[r²SCAN] In-Zn-O in the amorphous phase (In:Zn at. ratio 1:3), Zn atom (bonded to 4 O; 3.74 Å from the defect) at interstitial H (charge -1; as H on metal; nearest metals Zn at 1.6 Å, In at 1.9 Å, Zn at 2.7 Å, Zn at 3.0 Å and Zn at 3.1 Å) (remark: such values missed their lab check; a learned potential made the glass; usually not the lowest form at this charge): quadrupole coupling C_Q of ⁶⁷Zn = -30.2 MHz, field-gradient asymmetry η = 0.76
[r²SCAN] In-Zn-O in the amorphous phase (In:Zn at. ratio 1:2), Zn atom (bonded to 4 O; 3.73 Å from the defect) at an O vacancy (charge +2; the missing O was bonded to 2 In and 2 Zn; nearest metals Zn at 2.2 Å, In at 2.5 Å, Zn at 2.6 Å, In at 2.6 Å and Zn at 3.3 Å) (remark: such values missed their lab check; a learned potential made the glass): quadrupole coupling C_Q of ⁶⁷Zn = 12.2 MHz, field-gradient asymmetry η = 0.27
[LAK on r2SCAN geometries] amorphous Ga-Zn oxide (Ga:Zn = 1:2), Zn atom (bonded to 4 O; 3.62 Å from the defect) at interstitial H (charge -1; as a hydroxyl; nearest metals Ga at 2.3 Å, Zn at 2.4 Å, Ga at 2.6 Å, Ga at 2.7 Å and Zn at 2.8 Å) (remark: such values missed their lab check; a learned potential made the glass; it may ionize in a larger cell; metals trap two of the electrons, and in HSE06 such forms are almost never as stable as charge +1): quadrupole coupling C_Q of ⁶⁷Zn = 16.3 MHz
[LAK on r2SCAN geometries] Ga-Zn-O in the amorphous phase (Ga:Zn at. ratio 1:5), Zn atom (bonded to 4 O; 3.99 Å from the defect) at an O vacancy (charge +2; the missing O was bonded to 1 Ga and 2 Zn; nearest metals Zn at 1.8 Å, Zn at 1.8 Å, Ga at 2.9 Å, Zn at 3.1 Å and Zn at 3.5 Å) (remark: such values missed their lab check; a learned potential made the glass): quadrupole coupling C_Q of ⁶⁷Zn = -26.4 MHz
[HSE06 on r2SCAN geometries] amorphous multicomponent oxide with In, Ga and Zn cations in a mole ratio of 2:1:3, Zn atom (bonded to 4 O; 2.98 Å from the defect) at an O vacancy with one H 2.2 Å away (charge -1; as H on metal; the missing O was bonded to 1 Ga and 2 Zn; the metals nearest to the vacant site are In at 1.6 Å, In at 1.8 Å, Ga at 2.5 Å, Zn at 2.6 Å and Zn at 3.2 Å) (remark: such values missed their lab check; a learned potential made the glass; the structure isn't a minimum in HSE06; metals trap two of the electrons, and in HSE06 such forms are almost never as stable as charge +1; includes a lasting rearrangement of the glass): quadrupole coupling C_Q of ⁶⁷Zn = 24.0 MHz
[r2SCAN with semicore states] Ga-Zn-O in the amorphous phase (Ga:Zn at. ratio 1:1), Zn atom (bonded to 4 O at 1.91 to 2.08 Å) (the higher in coupling of 2 such), quenched, defect-free, sample ID 8 (remark: such values missed their lab check; a learned potential made the glass): quadrupole coupling C_Q of ⁶⁷Zn = 25.7 MHz
[HSE06 on r2SCAN geometries] In-Zn-O in the amorphous phase (In:Zn at. ratio 1:5), Zn atom (bonded to 4 O; 3.71 Å from the defect) at interstitial H (charge -1; as a hydroxyl; nearest metals Zn at 2.5 Å, Zn at 2.5 Å, Zn at 2.6 Å, Zn at 2.7 Å and In at 2.9 Å) (remark: such values missed their lab check; a learned potential made the glass; it may ionize in a larger cell; metals trap two of the electrons, and in HSE06 such forms are almost never as stable as charge +1; includes a lasting rearrangement of the glass): quadrupole coupling C_Q of ⁶⁷Zn = 15.2 MHz
[LAK on r2SCAN geometries] amorphous multicomponent oxide with In, Ga and Zn cations in a mole ratio of 1:3:6, Zn atom (bonded to 4 O at 1.92 to 2.00 Å) (the higher in coupling of 2 such), quenched, defect-free, sample ID 6 (remark: such values missed their lab check; a learned potential made the glass): quadrupole coupling C_Q of ⁶⁷Zn = -13.8 MHz